Computed values

With r²SCAN, we obtain for Ca2 In3 Y2 (R3̄m) a reflectance at 450 nm of 47 %, a reflectance at 550 nm of 50 %, a reflectance at 633 nm of 55 % and a reflectance at 650 nm of 55 %.
With r²SCAN, we obtain for PdPtCu (I4mm) a reflectance at 450 nm of 62 %, a reflectance at 550 nm of 68 %, a reflectance at 633 nm of 70 % and a reflectance at 650 nm of 71 %.
Calculations on Mg5Pd4Zn (P4/mmm) with r²SCAN yield a reflectance at 450 nm of 68 %, a reflectance at 550 nm of 69 %, a reflectance at 633 nm of 75 % and a reflectance at 650 nm of 76 %.
With r²SCAN, we obtain for Au15 Ba2 Pd2 (R3̄m) a reflectance at 450 nm of 46 %, a reflectance at 550 nm of 56 %, a reflectance at 633 nm of 60 % and a reflectance at 650 nm of 60 %.
With r²SCAN, we obtain for TiAl5 (Cmmm) a reflectance at 450 nm of 66 %, a reflectance at 550 nm of 64 %, a reflectance at 633 nm of 62 % and a reflectance at 650 nm of 63 %.
Calculations on B4 Dy1 Ru4 (I4₁/acd) with r²SCAN yield a reflectance at 450 nm of 52 %, a reflectance at 550 nm of 56 %, a reflectance at 633 nm of 57 % and a reflectance at 650 nm of 57 %.
Calculations on Pt12 Y3 Zr1 (P4/mmm) with r²SCAN yield a reflectance at 450 nm of 64 %, a reflectance at 550 nm of 61 %, a reflectance at 633 nm of 55 % and a reflectance at 650 nm of 54 %.
With r2SCAN+rVV10, we obtain for Sb5 Sr1 (C2/m) a reflectance at 450 nm of 72 %, a reflectance at 550 nm of 70 %, a reflectance at 633 nm of 68 % and a reflectance at 650 nm of 68 %.
Calculations on perovskite-type TbRh₃B with r²SCAN yield a reflectance at 450 nm of 63 %, a reflectance at 550 nm of 53 %, a reflectance at 633 nm of 54 % and a reflectance at 650 nm of 54 %.
With r²SCAN, we obtain for Y2Pd2Pt4P (I4/mmm) a reflectance at 450 nm of 49 %, a reflectance at 550 nm of 49 %, a reflectance at 633 nm of 49 % and a reflectance at 650 nm of 50 %.
With r²SCAN, we obtain for Ca3 Pt4 Si2 (C2/m) a reflectance at 450 nm of 45 %, a reflectance at 550 nm of 54 %, a reflectance at 633 nm of 58 % and a reflectance at 650 nm of 59 %.
Calculations on C1 Ga1 La2 Y1 (P4/mmm) with r²SCAN yield a reflectance at 450 nm of 48 %, a reflectance at 550 nm of 51 %, a reflectance at 633 nm of 49 % and a reflectance at 650 nm of 49 %.
With r²SCAN, we obtain for Au1 Bi1 Pd3 (P2₁/m) a reflectance at 450 nm of 51 %, a reflectance at 550 nm of 59 %, a reflectance at 633 nm of 62 % and a reflectance at 650 nm of 62 %.
With r²SCAN, we obtain for Fe2 Ga1 Nb1 (P4/mmm) a reflectance at 450 nm of 56 %, a reflectance at 550 nm of 60 %, a reflectance at 633 nm of 59 % and a reflectance at 650 nm of 60 %.
Calculations on Cu8 In1 Mg3 (P3m1) with r²SCAN yield a reflectance at 450 nm of 64 %, a reflectance at 550 nm of 67 %, a reflectance at 633 nm of 72 % and a reflectance at 650 nm of 73 %.
With r²SCAN, we obtain for IrAl3 (P42/mnm) a reflectance at 450 nm of 55 %, a reflectance at 550 nm of 52 %, a reflectance at 633 nm of 53 % and a reflectance at 650 nm of 53 %.
With r²SCAN, we obtain for Ag2 Pt1 Y3 (P3̄m1) a reflectance at 450 nm of 27 %, a reflectance at 550 nm of 44 %, a reflectance at 633 nm of 51 % and a reflectance at 650 nm of 55 %.
With r²SCAN, we obtain for Cu4Au3 (I4/mmm) a reflectance at 450 nm of 56 %, a reflectance at 550 nm of 66 %, a reflectance at 633 nm of 75 % and a reflectance at 650 nm of 77 %.
With r2SCAN+rVV10, we obtain for P2 S6 Sc1 (R3) a reflectance at 450 nm of 22 %, a reflectance at 550 nm of 17 %, a reflectance at 633 nm of 15 % and a reflectance at 650 nm of 14 %.
With r²SCAN, we obtain for Co1 Ir1 (P6̄m2) a reflectance at 450 nm of 69 %, a reflectance at 550 nm of 69 %, a reflectance at 633 nm of 68 % and a reflectance at 650 nm of 69 %.
With r²SCAN, we obtain for Mg6AlBi (Amm2) a reflectance at 450 nm of 83 %, a reflectance at 550 nm of 82 %, a reflectance at 633 nm of 80 % and a reflectance at 650 nm of 79 %.
With r²SCAN, we obtain for Cu1 Hf1 Zr4 (P4/mmm) a reflectance at 450 nm of 54 %, a reflectance at 550 nm of 55 %, a reflectance at 633 nm of 61 % and a reflectance at 650 nm of 62 %.
Calculations on Ir4 Sc5 Sn1 (P4/mmm) with r²SCAN yield a reflectance at 450 nm of 40 %, a reflectance at 550 nm of 53 %, a reflectance at 633 nm of 62 % and a reflectance at 650 nm of 62 %.
With r²SCAN, we obtain for Al3 La12 Y1 (P4/mmm) a reflectance at 450 nm of 68 %, a reflectance at 550 nm of 71 %, a reflectance at 633 nm of 70 % and a reflectance at 650 nm of 70 %.
Calculations on Ba1 Cu10 Sr1 (Pmmm) with r²SCAN yield a reflectance at 450 nm of 53 %, a reflectance at 550 nm of 57 %, a reflectance at 633 nm of 62 % and a reflectance at 650 nm of 64 %.
With r²SCAN, we obtain for La2 Pt3 Si4 Ti1 (P4̄m2) a reflectance at 450 nm of 46 %, a reflectance at 550 nm of 51 %, a reflectance at 633 nm of 49 % and a reflectance at 650 nm of 50 %.
With r2SCAN+rVV10, we obtain for Ag2 Ba1 Sc1 Se4 (I222) a reflectance at 450 nm of 28 %, a reflectance at 550 nm of 19 %, a reflectance at 633 nm of 16 % and a reflectance at 650 nm of 18 %.
With r²SCAN, we obtain for Ga1 Sc1 (P4/mmm) a reflectance at 450 nm of 54 %, a reflectance at 550 nm of 48 %, a reflectance at 633 nm of 47 % and a reflectance at 650 nm of 47 %.
Calculations on Cu1 In8 Sr2 (P4/mmm) with r²SCAN yield a reflectance at 450 nm of 75 %, a reflectance at 550 nm of 78 %, a reflectance at 633 nm of 79 % and a reflectance at 650 nm of 79 %.
Calculations on Au1 Zn3 (P6₃/mmc) with r²SCAN yield a reflectance at 450 nm of 69 %, a reflectance at 550 nm of 61 %, a reflectance at 633 nm of 51 % and a reflectance at 650 nm of 49 %.
Calculations on Cu3 Fe4 Mg1 O12 (Im3̄) with r2SCAN+U yield a reflectance at 450 nm of 30 %, a reflectance at 550 nm of 25 %, a reflectance at 633 nm of 27 % and a reflectance at 650 nm of 28 %.
With r²SCAN, we obtain for Ag1 Fe1 Zr2 (P4/mmm) a reflectance at 450 nm of 47 %, a reflectance at 550 nm of 51 %, a reflectance at 633 nm of 51 % and a reflectance at 650 nm of 50 %.